Calculated properties

Ce3LiS4 [No. 221]; DFT-r2SCAN; volume: 24 Å³ per atom
Br5Rb2Tl [No. 107]; r2SCAN+rVV10; volume: 38 Å³ per atom
Ag3Ga3Se8Si [No. 81]; r2SCAN+rVV10; volume: 25 Å³ per atom
BaIn6Ni4 [No. 121]; DFT-r2SCAN; volume: 20 Å³ per atom
F6KPuRb2 [No. 12]; DFT-r2SCAN; volume: 21 Å³ per atom
Ba4Sr5 [P63/mcm]; DFT-r2SCAN; volume: 61 Å³ per atom
AlMg8Pd2 [No. 12]; DFT-r2SCAN; volume: 21 Å³ per atom
HfMgO12S3 [No. 161]; DFT-r2SCAN; volume: 14 Å³ per atom